Computed values

Formula & Space group & Case & Theory & Remark & Result \\
\hline
InMe3 adsorbed on Si(111), with one H on each top Si atom & - & coverage 0.87 per nm², intact & r²SCAN+rVV10 & - & E_def(surface) 0.01 eV; molecular deformation energy on adsorption 0.01 eV; adsorbate-slab interaction energy, excluding deformation energies -0.42 eV; dispersion component of the adsorption energy from the nonlocal correlation functional -0.25 eV \\
amorphous In-Ga mixed oxide with a molar In-to-Ga ratio of 1:1 & - & In atom (bonded to 6 O at 2.08 to 2.23 Å), defect-free, quenched sample 1 & r²SCAN with semicore states & such values missed their lab check, which had only other elements; a learned potential made the glass & ¹¹⁵In quadrupolar coupling constant C_Q -123 MHz \\
gaseous BCl(NSi2H6) & - & name: chloro(disilylamido)boron & ωB97M-V//ωB97X-D3(BJ) & not checked against measurements & adiabatic electron affinity EA_ad (anion undergoes rearrangement) 2.69 eV \\
isolated Rb⁰–Sn⁰ atom pair & - & lowest electronic state found, relative to the separate atoms & scalar-relativistic Hartree-Fock & not checked against measurements & V(r = 0.3 Å) 10925.0 eV; V(r = 0.35 Å) 7477.5 eV; V(r = 0.4 Å) 5236.1 eV; V(r = 0.45 Å) 3700.9 eV; V(r = 0.5 Å) 2704.1 eV; V(r = 0.6 Å) 1558.8 eV \\
amorphous-phase In2O3 & - & In atom (bonded to 6 O; 3.66 Å from the defect) at an O vacancy holding one H (charge -1; as H on metal; the missing O was bonded to 3 In; nearest metals In at 1.4 Å, In at 1.9 Å, In at 2.3 Å, In at 3.1 Å and In at 3.8 Å) & r2SCAN & not checked against measurements; a learned potential made the glass; metals trap two of the electrons, and in HSE06 such forms are almost never as stable as charge +1; without the cell's charged background, about 0.2 eV higher per unit of positive charge; with the core hole its sign may differ & initial-state In 1s core-level shift (CLS) from the mean In binding energy in the defect-free film 0.04 eV; initial-state contribution to the In 1s binding energy shift, referenced to the same atom with no defect present 0.00 eV \\
β-Si3N4(0001) with 6.0 NH2 and 6.0 NH per nm² & - & band of the scissor of NH2 bonded to Si (5 modes per cell) at the reacting site before the step N-H* + Hf(NEtMe)4 → N-Hf(NEtMe)3* + HNEtMe, 1.5 nm² cell & r²SCAN+rVV10 & not checked against measurements & IR band intensity per simulation cell (electric field along the surface normal) 150 km/mol \\
NbAs & #109 & free-standing 1.21 nm thick (100) film, 7 atomic layers & RPBE on rescaled r²SCAN geometries & not checked against measurements & per-atom excess energy E_exc vs. bulk (0 K) 0.375 eV per atom; effective surface energy γ_eff at 0 K (excess energy per nominal area) 2.03 J/m^2 \\
precursor complex in the gas-phase ligand metathesis of TaBr5 with AlCl3 giving TaBr4Cl and AlBrCl2 & - & singlet & ωB97X-D3(BJ) & - & entropy with respect to the infinitely separated reactants (298 K, 1 bar) -154.8 J/(mol K); overall charge on the first reactant's atoms by Hirshfeld (stockholder) partitioning 0.36 e \\